crystal, symmetry, case, method, result, observed
Co3Pd4Sc3Sn4Zr, R3m, -, r²SCAN, density 8.30 g/cm³; cohesive energy 4.72 eV/atom; states at Fermi level 0.414 per eV per atom, -
GeKNbO6Sr, P4/nmm, -, r²SCAN, density 5.47 g/cm³; energy above competing phases 27 meV/atom; cohesive energy 5.62 eV/atom, -
CrCuLiMgO4, P2/m, -, r²SCAN+U, density 4.79 g/cm³; energy above competing phases 49 meV/atom, -
ScTi4Mn2, R-3m, -, r²SCAN, density 4.77 g/cm³; energy above competing phases 60 meV/atom; cohesive energy 4.19 eV/atom; states at Fermi level 0.94 per eV per atom, -
WMn3Al4Si4, P4/nmm, -, r²SCAN, density 6.27 g/cm³; energy above competing phases 44 meV/atom; cohesive energy 4.49 eV/atom; states at Fermi level 0.11 per eV per atom, -
bismuth scandium telluride (BiScTe3), P21/m, -, r²SCAN+rVV10, density 6.29 g/cm³; energy above competing phases 13 meV/atom; cohesive energy 3.70 eV/atom, -
calcium silver cobalt fluoride (CaAgCoF6), C2, -, r²SCAN+U, density 4.11 g/cm³; energy above competing phases 48 meV/atom, -
BaS6Sb2Sn, P63/mmc, -, r²SCAN, density 4.14 g/cm³; energy above competing phases 86 meV/atom; cohesive energy 3.57 eV/atom, -
CuMn2NSb, P4/mmm, -, r²SCAN, density 7.28 g/cm³; energy above competing phases 177 meV/atom; cohesive energy 3.70 eV/atom; states at Fermi level 0.38 per eV per atom, -
zinc iron gold selenide (ZnFeAuSe3), P222, -, r²SCAN+rVV10, density 6.75 g/cm³; energy above competing phases 45 meV/atom; cohesive energy 3.49 eV/atom; states at Fermi level 0.07 per eV per atom, -
intermetallic SrCaNd2Co4, P3m1, -, r²SCAN, density 5.20 g/cm³; energy above competing phases 60 meV/atom; states at Fermi level 0.54 per eV per atom, -
BaAlSn3, P3, -, r²SCAN, density 5.36 g/cm³; energy above competing phases 36 meV/atom; cohesive energy 3.46 eV/atom; states at Fermi level 0.12 per eV per atom, -
hexagonal gallium monotelluride, -, nonmagnetic calculation, r²SCAN+rVV10, density 5.38 g/cm³; cohesive energy 3.18 eV/atom, "GaTe (monoclinic, C2/m): density 5.44 g/cm³"
yttrium vanadium sulfide (YV6S8), R-3, -, PBEsol, density 4.55 g/cm³; energy above competing phases 116 meV/atom; states at Fermi level 0.84 per eV per atom, -
ZrTi2Nb, P21/m, -, r²SCAN, density 6.05 g/cm³; energy above competing phases 30 meV/atom; cohesive energy 5.34 eV/atom; states at Fermi level 0.99 per eV per atom, -
hafnium silicide (Hf7Si), Pnma, -, r²SCAN, density 12.39 g/cm³; energy above competing phases 141 meV/atom; cohesive energy 6.31 eV/atom; states at Fermi level 0.84 per eV per atom, -
intermetallic MnCoGa2, P4/mmm, -, r²SCAN, density 8.22 g/cm³; energy above competing phases 49 meV/atom; cohesive energy 3.59 eV/atom; states at Fermi level 0.40 per eV per atom, -
N2OSr4, P2/m, -, r²SCAN, density 4.00 g/cm³; energy above competing phases 9 meV/atom; cohesive energy 4.13 eV/atom; states at Fermi level 0.09 per eV per atom, -
Sn2(PO4)F, P21/c, -, r²SCAN+rVV10, density 4.58 g/cm³; energy above competing phases 0 meV/atom; cohesive energy 4.95 eV/atom, -
CO4Ti4, P-3, -, r²SCAN+rVV10, density 4.84 g/cm³; cohesive energy 6.97 eV/atom; states at Fermi level 0.31 per eV per atom, -
MnF6, P-1, -, r²SCAN+U+rVV10, density 3.35 g/cm³; energy above competing phases 136 meV/atom, -
strontium hafnium sulfide (SrHfS4), P42/mmc, -, r²SCAN+rVV10, density 5.13 g/cm³; energy above competing phases 185 meV/atom; cohesive energy 5.07 eV/atom, -
vanadium cobalt beryllium boride (V2CoBeB6), Amm2, -, r²SCAN, density 5.09 g/cm³; energy above competing phases 57 meV/atom; cohesive energy 6.00 eV/atom; states at Fermi level 0.30 per eV per atom, -
SOD-magnesium monoxide, -, nonmagnetic calculation, r²SCAN+U, density 2.32 g/cm³, MgO (Fm-3m): density 3.5 g/cm³ (theoretical density)
chromium disilicide, Fddd, -, r²SCAN, density 5.18 g/cm³; energy above competing phases 63 meV/atom; cohesive energy 4.48 eV/atom, "CrSi2 (C40, P6222): density 4910 kg/m³, or 4.91 g/cm³"
Cm6NiTe2, P-62m, -, r²SCAN, density 11.82 g/cm³; energy above competing phases 25 meV/atom; cohesive energy 4.25 eV/atom; states at Fermi level 0.67 per eV per atom, -
manganese iron germanide (Mn2FeGe), Cmcm, -, r²SCAN, density 7.65 g/cm³; cohesive energy 3.85 eV/atom; states at Fermi level 0.567 per eV per atom, -
yttrium vanadium telluride (Y2VTe5), P-1, -, r²SCAN+rVV10, density 5.68 g/cm³; energy above competing phases 67 meV/atom; cohesive energy 4.46 eV/atom; states at Fermi level 0.18 per eV per atom, -
CoGaSn2Sb3, Pmn21, -, r²SCAN+rVV10, density 7.41 g/cm³; energy above competing phases 96 meV/atom; cohesive energy 3.36 eV/atom; states at Fermi level 0.41 per eV per atom, -
mercury tin arsenide (HgSnAs2), R-3m, -, r²SCAN+rVV10, density 8.61 g/cm³; energy above competing phases 116 meV/atom; cohesive energy 2.52 eV/atom; states at Fermi level 0.49 per eV per atom, -
magnesium tantalum oxide (Mg2Ta2O5), C2/m, -, r²SCAN, density 8.20 g/cm³; energy above competing phases 69 meV/atom; cohesive energy 6.49 eV/atom, -
calcium boride (Ca3B4), Pmc21, nonmagnetic calculation, r²SCAN, density 2.05 g/cm³; cohesive energy 4.68 eV/atom; states at Fermi level 0.45 per eV per atom, -